formula  space group  case  theory  remark  result
Mg₂MoInO₆  #146  biaxially strained by +2% in the (0001) plane, cell otherwise fixed  DFT (LDA)  -  maximum site-projected spin moment 0.683 μ_B
Ta5W4Co  P4/mmm  -  DFT-r2SCAN  -  formation energy per atom -0.07 eV atom⁻¹
PdLi₄  #71  -  r2SCAN+SOC  -  DOS near EF (about ±0.2 eV) 0.310 states/eV per atom
Ge-III  -  +3% isotropic strain within the (100) plane  DFT-r2SCAN  -  median of the optical transition energies 2.328 eV; E(ε) − E(0) 15.86 meV atom⁻¹; average in-plane stress (σxx + σyy)/2 (tensile > 0) 3.997 GPa
BaSrAg₂Te₂F₂  #99  -  DFT (LDA)  -  formation energy per atom -2.13 eV atom⁻¹
InB₄N₅  #44  -  MS2  -  calculated min. direct gap 2.535 eV
Mg₂Ge₃ZnO₆  #6  -  rev-vdW-DF2  -  formation energy per atom -1.70 eV atom⁻¹
TiS₂  #194  -  vdW-DF2  -  G_Hill 15.99 GPa; aggregate Young's modulus Y (VRH) 42.07 GPa; energy relative to the 1T phase 160.6 meV atom⁻¹; Hill-averaged Poisson ratio 0.316
Ca₅Se₄Te  #87  -  WC  -  calculated min. direct gap 2.335 eV
In₃PAs₂  #119  -  DFT-r2SCAN  -  a-axis lattice constant 4.274 Å; unit-cell parameter c 18.10 Å; crystal density 5.277 g/cc; mean nearest-neighbour distance 2.606 Å
Ir₂SbAsS₂  #4  sheared by +6.75% between the [100] and [010] axes  DFT-HSE06  doubtful  effective mass of electrons 0.46 mₑ
CsCuAs  #12  -  HSE12s  -  mean atomic volume 32.1 Å³/atom